According to r2SCAN+rVV10, C$_{15}$H$_{12}$N$_{4}$S in P$\bar{1}$, #2 has a mean atomic volume of 10.4 Å³/atom.
According to r2SCAN+U, Mg$_{6}$NiCrO$_{8}$ in P4/mmm, #123 has a mean atomic volume of 9.4 Å³/atom.
According to r2SCAN+rVV10, Ag$_{5}$Br$_{2}$Cl$_{5}$ in P$\bar{1}$, #2 has a mean atomic volume of 22.5 Å³/atom.
At the r2SCAN+rVV10 level, CsAs2Se4 in P-1 shows a mean atomic volume of 28.8 Å³/atom.
According to r2SCAN+rVV10, RbPuBr$_{6}$ in C2/m, #12 has a mean atomic volume of 35.3 Å³/atom.
At the r²SCAN level, Rb$_{3}$KMo$_{2}$O$_{8}$ in P$\bar{3}$m1, #164 shows a mean atomic volume of 20.0 Å³/atom.
According to r²SCAN, Sc3GaC in Pm-3m has a mean atomic volume of 17.8 Å³/atom.
According to r²SCAN, rhombohedral F<sub>6</sub>InScTl<sub>2</sub> in R-3 has a mean atomic volume of 18.5 Å³/atom.
According to r²SCAN, YTaSn in P4/nmm, #129 has a mean atomic volume of 23.8 Å³/atom.
At the r²SCAN level, BaAl$_{11}$ in I4$_{1}$/amd, #141 shows a mean atomic volume of 18.9 Å³/atom.
At the r²SCAN level, HfZr$_{2}$ in Cmcm, #63 shows a mean atomic volume of 23.1 Å³/atom.
At the r²SCAN level, HfNiPt$_{2}$ in P4/mmm, #123 shows a mean atomic volume of 15.0 Å³/atom.
At the r2SCAN+rVV10 level, C$_{22}$H$_{18}$CuLu$_{2}$N$_{2}$O$_{18}$ in P$\bar{1}$, #2 shows a mean atomic volume of 9.9 Å³/atom.
At the r²SCAN level, Ca$_{3}$PtN in Pnma, #62 shows a mean atomic volume of 21.2 Å³/atom.
According to r²SCAN, NiPd$_{4}$AlP in P4/mmm, #123 has a mean atomic volume of 14.0 Å³/atom.
At the r2SCAN+U level, MgFeGe$_{2}$O$_{6}$ in P2$_{1}$/c, #14 shows a mean atomic volume of 11.6 Å³/atom.
According to r²SCAN, Hf4InSnC2 in P-6m2 has a mean atomic volume of 17.4 Å³/atom.
At the r²SCAN level, KCd2RhF8 in P2/m shows a mean atomic volume of 14.7 Å³/atom.
At the r²SCAN level, Y$_{3}$Ge$_{3}$Si$_{2}$ in P$\bar{6}$2m, #189 shows a mean atomic volume of 20.9 Å³/atom.
At the r2SCAN+U level, Sr3LaCr2Mo2O12 in Pm shows a mean atomic volume of 12.2 Å³/atom.
At the r²SCAN level, Sr$_{2}$IrPd$_{3}$As$_{4}$ in P$\bar{4}$m2, #115 shows a mean atomic volume of 19.7 Å³/atom.
According to r2SCAN+U+rVV10, Hg3FeO2F6 in R-3m has a mean atomic volume of 13.6 Å³/atom.
According to r2SCAN+rVV10, CsPuGeSe$_{4}$ in P$\bar{1}$, #2 has a mean atomic volume of 31.1 Å³/atom.
According to r²SCAN, Sr$_{3}$(BH$_{4}$)$_{3}$(BO$_{3}$) in Cmc2$_{1}$, #36 has a mean atomic volume of 11.1 Å³/atom.
At the r²SCAN level, Ti$_{6}$CoAs$_{2}$ in P$\bar{6}$2m, #189 shows a mean atomic volume of 15.5 Å³/atom.
At the r2SCAN+rVV10 level, Pu$_{2}$Br$_{4}$Cl in R$\bar{3}$m, #166 shows a mean atomic volume of 31.6 Å³/atom.
According to r2SCAN+U, K$_{2}$PbUBr$_{8}$ in P2/m, #10 has a mean atomic volume of 39.7 Å³/atom.
According to r²SCAN, PrPmV$_{2}$O$_{8}$ in I$\bar{4}$m2, #119 has a mean atomic volume of 14.6 Å³/atom.
According to r²SCAN, HoMg$_{2}$Cu$_{9}$ in P6$_{3}$/mmc, #194 has a mean atomic volume of 14.2 Å³/atom.
At the r²SCAN level, Mn$_{4}$Co$_{5}$Ga in P4/mmm, #123 shows a mean atomic volume of 11.6 Å³/atom.
At the r²SCAN level, CuIr$_{2}$Te$_{4}$ in Fd$\bar{3}$m, #227 shows a mean atomic volume of 24.2 Å³/atom.
At the r²SCAN level, Y$_{5}$Ga$_{2}$Si$_{2}$ in Cmce, #64 shows a mean atomic volume of 24.1 Å³/atom.